## AsTeTi (Immm)
GGA-PBE results
shear modulus of elasticity: 63 GPa
Young's modulus of elasticity: 150 GPa

## NbVRuAl (F-43m)
GGA-PBE results
maximum local magnetic moment: 2.07 Bohr magnetons
spontaneous magnetization: 0.55 T
magnitude of the spin polarisation P at the Fermi energy: 16 %
magnetic energy difference ΔE = E_other − EFM (lowest-energy other order): 27 meV per magnetic atom

## Ruddlesden-Popper Ba2SnO4 (I4/mmm)
HSEsol results
calculated band-gap energy: 4.60 eV

## gadolinium tantalum carbide GdTa₄C₅ (I4/m)
r²SCAN results
E_form: -0.56 eV per atom

## magnesium bismuth nitride Mg₃BiN (Pm3̄m)
DD-r²SCANH with spin-orbit coupling results
lowest direct band-to-band transition energy minus band gap in DD-r2SCANH: 0.25 eV

## sodium thallium bromide Na₃TlBr₄ (R3̄m)
r²SCAN+rVV10 results
calculated smallest direct gap: 3.97 eV

## SiOCl2 (P-1)
r²SCAN+D4 results
E_form: -1.97 eV per atom

## KNaCdTe2 (P3m1)
HSE results
calculated band-gap energy: 1.41 eV